{"compound": "Ge2Pb5Sn3", "space_group": "Imm2, orthorhombic", "method": "hybrid DFT (HSE06)", "calculated band gap [eV]": 0.00}
{"compound": "AgCu2S2O10", "space_group": "C2/m", "system": "-3% uniaxial strain along [010]", "method": "DFT (PBEsol)", "volume [Å³/atom]": 11.9}
{"compound": "PSnTe2Y4", "space_group": "Imma, orthorhombic", "system": "C2/m order with 62% unlike pairs", "method": "DFT (r2SCAN)", "volume [Å³/atom]": 28.2}
{"compound": "C6Cu3FeN6", "space_group": "P-31m, trigonal", "system": "-1.5% biaxial strain in the (11-20) plane", "method": "DFT (r2SCAN)", "remark": "doubtful: the cells may be in different spin or electronic states, so their differences needn't come from the stated change", "density of states within about 0.4 eV of the Fermi level [states/eV per atom]": 0.334, "spin polarisation near the Fermi level [%]": -60.47, "largest spin moment on one atom [μB]": 0.637, "energy relative to the unstrained cell [meV/atom]": -1.324}
{"compound": "AsClTe", "space_group": "C2/m, monoclinic", "method": "HSE06+D3", "calculated smallest direct gap [eV]": 1.572, "hole mass (harmonic mean over directions) [m_e]": 0.526}
{"compound": "Al4CaMg4N8Sr", "space_group": "P1, triclinic", "system": "+2.25% biaxial strain in the (001) plane, other dimensions held", "method": "hybrid DFT (HSE06)", "calculated band gap [eV]": 3.30}
{"compound": "Co2Ga3Mn", "space_group": "P4/mmm, tetragonal", "system": "at 4 GPa", "method": "rSCAN", "density of states within about 0.2 eV of the Fermi level [states/eV per atom]": 0.353, "spin polarisation near the Fermi level [%]": -5.31, "largest spin moment on one atom [μB]": 2.748}
{"compound": "C4CuN6", "space_group": "P4_2/mnm, tetragonal", "method": "DFT (PBEsol)", "remark": "doubtful", "lattice constant a [Å]": 6.984, "mean distance from the Cu site to its 6 nearest neighbours [Å]": 2.146}
{"compound": "BrF2I3Rb2", "space_group": "Pmm2, orthorhombic", "method": "DFT (r2SCAN)", "volume [Å³/atom]": 34.2}
{"compound": "Bi2O6Sr", "space_group": "P-31m, trigonal", "system": "+2% uniaxial strain along [11-20]", "method": "mBJ", "median energy of the optical transitions [eV]": 7.843}
{"compound": "FeIr4Si2", "space_group": "R-3m, rhombohedral", "method": "DFT (LDA)", "density of states within about 0.2 eV of the Fermi level [states/eV per atom]": 0.591, "spin polarisation near the Fermi level [%]": -26.18, "largest spin moment on one atom [μB]": 2.570}
{"compound": "Sr2SnI6", "space_group": "R-3m", "system": "at 3 GPa", "method": "HSE06+D3", "lattice constant a [Å]": 4.485, "lattice constant c [Å]": 59.58, "density [g/cm³]": 5.065, "mean distance to the nearest neighbour [Å]": 3.173, "shortest distance from I to its first shell of neighbours [Å]": 3.137, "longest distance from I to its first shell of neighbours [Å]": 3.192}
{"compound": "LiO", "space_group": "P6_3/mmc, hexagonal", "system": "started as wurtzite", "method": "PBEsol+D3(BJ)", "remark": "doubtful", "mean Fermi velocity [10⁵ m/s]": 1.847}
{"compound": "NpSi2", "space_group": "C2/c, monoclinic", "system": "+3% biaxial strain in the (010) plane", "method": "N12", "net magnetic moment [μB/atom]": 0.00}
{"compound": "Ag2S2SnTe", "space_group": "Cmc2_1, orthorhombic", "method": "TPSSh", "calculated band gap [eV]": 1.00}
{"compound": "Ti3Pt2NiSi3", "space_group": "P3m1", "system": "-1% uniaxial strain along [11-20]", "method": "DFT (r2SCAN)", "mean transverse strain [%]": 0.298}